Computed values

formula; space group; theory; remark; result
RbCmPo₂; #166; r2SCAN+rVV10 shifted to the HSE06 gap; -; "refractive index for 589 nm light polarised normal to the c axis 3.53; index of refraction along c at a wavelength of 589 nm 2.89"
AuICl₂; #62; r2SCAN+rVV10; -; "average QTAIM charge of Au 0.51 e; average QTAIM charge of I 0.27 e; average QTAIM charge of Cl -0.39 e"
Na₂MnSn₂S₆; #12; r2SCAN shifted to the HSE06 gap; -; "refractive index n for 589 nm light polarised normal to (001) 2.32; refractive index for 589 nm light polarised at an angle of 45° to the b-axis 2.61; n(589 nm) at 45° from the a axis 2.64"
Sc3ZrCu4; P4/mmm; r2SCAN meta-GGA; -; formation energy -0.23 eV/atom
Ta₂PdS₆; #12; r2SCAN+rVV10; -; "real permittivity ε′ at 633 nm 12; imaginary permittivity ε″ at 633 nm 5.1"
V₅GeSi₂; #140; r2SCAN meta-GGA; -; magnetic moment per atom 0.00 μB per atom
Fe3OF5; C2/m; r2SCAN+U; -; "conduction-band density-of-states effective mass 22 mₑ; conduction-band effective DOS at 300 K 2.7e+21 per cm³; separation between the lowest conduction band and the next one of the same spin 0.07 eV; E_CBM(opposite spin) − E_CBM 1.93 eV; hole density-of-states effective mass 26 mₑ; effective density of states in the valence band at 300 K 3.2e+21 per cm³"
KTlSeO₄; #63; r2SCAN meta-GGA; -; "E_above_hull 10 meV per atom; cohesive energy of the solid 3.62 eV/atom; ρ 4.89 g cm⁻³; formation energy with SOC -1.191 eV/atom"
MgNiCu4Zn2; P4/mmm; r2SCAN meta-GGA; -; "average QTAIM charge of Mg 1.58 e; average QTAIM charge of Ni -0.14 e; average QTAIM charge of Cu -0.34 e; average QTAIM charge of Zn -0.05 e"
SrPd2In; R-3m; r2SCAN meta-GGA; -; D(E_F) 0.45 per eV per atom
Sm₃MnGaS₇; #173; r2SCAN meta-GGA; -; "valence-band hole effective mass within the ab plane 2.4 mₑ; c-axis hole effective mass 2.1 mₑ"
Zr₄Nb₂Ge₃C₃; #15; r2SCAN meta-GGA; -; "principal EFG component V_zz at the Nb site 1.16 ×10²¹ V/m²; electric field gradient asymmetry η at the niobium nucleus 0.83; Nb quadrupolar coupling constant C_Q (absolute value) 9.01 MHz; frequency of the uppermost Nb NQR line 1.41 MHz"
Ti₃Au₄In; #123; r2SCAN meta-GGA; -; μ_Au 0.04 μ_B
Ba₂Pd₆ZnB; #166; r2SCAN meta-GGA; -; "occupation n_5p per Ba atom 6.0; barycentre of the filled part of the Ba 5p band referenced to the Fermi energy -13.41 eV; occupation n_4d per Pd atom 9.4; barycentre of the filled part of the Pd 4d band referenced to the Fermi energy -2.90 eV; occupation n_3d per Zn atom 10; barycentre of the filled part of the Zn 3d band referenced to the Fermi energy -7.21 eV"
NaCuTiSe₃; #11; r2SCAN meta-GGA; -; cell volume per atom 20.9 Å³/atom
Ti₄C₂AsTe; #187; r2SCAN meta-GGA; -; DOS at the Fermi level (SOC included) 0.43 per eV per atom
LaCuAgZn₃; #187; r2SCAN meta-GGA; -; "occupation n_4d per Ag atom 9.8; barycentre of the filled part of the Ag 4d band referenced to the Fermi energy -5.42 eV; occupation n_3d per Zn atom 10; barycentre of the filled part of the Zn 3d band referenced to the Fermi energy -7.38 eV"
Y₂Ir₄AlSi₃; #115; r2SCAN meta-GGA; -; "mean Y Bader volume 14.4 Å3; mean Ir Bader volume 25.1 Å3; mean Al Bader volume 5.8 Å3; mean Si Bader volume 11.0 Å3"
BaGaAlTe₄; #125; r2SCAN+rVV10 shifted to the HSE06 gap; -; "static refractive index n(0) 2.66; high-frequency dielectric constant 7.07; refractive index n (λ = 589 nm) 2.97; static electronic birefringence 0.220; birefringence at a wavelength of 589 nm 0.282; direct-transition absorption onset at α = 1 × 10⁴ cm⁻¹ 2.44 eV"
TiSe; #187; r2SCAN meta-GGA; -; "plasma energy 1.21 eV; root-mean-square Fermi velocity 2.39 ×10⁵ m/s; ρ_0λ product 94.5 ×10⁻¹⁶ Ω m²; ω_p,min 1.17 eV; largest principal value of ω_p 1.29 eV; ρ_0λ along the best axis 85.9 ×10⁻¹⁶ Ω m²"
Ba2Pt3; Cmce; r2SCAN meta-GGA; -; "Ba 5d partial density of states at the Fermi level per eV per Ba atom 0.21; Pt 5d partial density of states at the Fermi level per eV per Pt atom 0.16"
TaB3; C2/m; r2SCAN meta-GGA; -; "σ_abs/V for a small spherical nanoparticle in water at λ = 400–700 nm 16 μm²/μm³; σ_abs/V for a small spherical nanoparticle in water at λ = 700–1350 nm 4.9 μm²/μm³"
RbKPoSe₄; #8; r2SCAN + spin-orbit coupling; -; band gap E_g including spin-orbit coupling (r2SCAN) 0.98 eV
TaMnRh6; P4/mmm; r2SCAN meta-GGA; -; absolute local spin moment on Mn including SOC 3.85 μ_B
Zr4MoAl3; P4/mmm; r2SCAN meta-GGA; -; "d_NN(Zr–Mo) 2.90 Å; d_NN(Zr–Al) 2.91 Å"
CdIr₂F₁₂; #15; r2SCAN meta-GGA; -; "mean Cd Bader volume 13.7 Å3; mean Ir Bader volume 11.0 Å3; mean F Bader volume 14.3 Å3"
Sr₄Bi₂O₉; #14; r2SCAN meta-GGA; -; "single-crystal elastic constant C11 183 GPa; single-crystal elastic constant C12 67.8 GPa; single-crystal elastic constant C13 58.9 GPa; single-crystal elastic constant C22 172 GPa; single-crystal elastic constant C23 89.3 GPa; single-crystal elastic constant C33 162 GPa"
Pr4NS3Cl3; P63mc; HSE06 hybrid DFT; 4f levels left out; calculated E_g (direct) 4.00 eV
Mg₆Rh₅In; #71; r2SCAN meta-GGA; metallic, and in good metals electrons carry most of the heat; "B/G 1.97; speed of longitudinal sound waves 5.24 km s⁻¹; transverse speed of sound 2.88 km s⁻¹; Debye velocity 3.21 km s⁻¹; Debye temperature 384 K; κ_L,min 0.98 W m-1 K-1"
ε-Cu₃Sn; #59; r2SCAN meta-GGA; -; "occupation n_3d per Cu atom 9.8; barycentre of the filled part of the Cu 3d band referenced to the Fermi energy -3.35 eV; occupation n_5s per Sn atom 1.5; barycentre of the filled part of the Sn 5s band referenced to the Fermi energy -8.11 eV; occupation n_5p per Sn atom 3.4; barycentre of the filled part of the Sn 5p band referenced to the Fermi energy -4.02 eV"
ScCrRh₁₄; #123; r2SCAN meta-GGA; -; "mean Sc Bader volume 9.0 Å3; mean Cr Bader volume 9.9 Å3; mean Rh Bader volume 14.6 Å3"
CaCu₂Ge₂; #129; r2SCAN meta-GGA; -; "d_NN(Cu–Ge) 2.39 Å; d_NN(Ca–Ge) 3.14 Å"